PBEsol on HSE06 geometries run on beta-Si3N4 [P63/m], Al on Si's site next to interstitial O, charge +1, spin 1, about C1 symmetry, nucleus: N with 2 Si at 1.73 to 1.75 Å and 1 Al at 1.83 Å, 3.0 Å from the atom with the most spin (remark: the sign means little, as η is near 1) finished: ¹⁴N quadrupole coupling constant e²qQ/h = 0.91 MHz
r²SCAN on HSE06 geometries run on wurtzite AlN [P63mc], substitutional carbon impurity at the aluminum site, charge -2, spin 1/2, about Cs symmetry, nucleus: N with 4 Al at 1.83 to 1.89 Å, 2.75 Å from the atom with the most spin (remark: this charge is never the stable one) finished: ¹⁴N quadrupole coupling constant e²qQ/h = -0.52 MHz, atomic spin population (Voronoi partitioning) = 0.023 electrons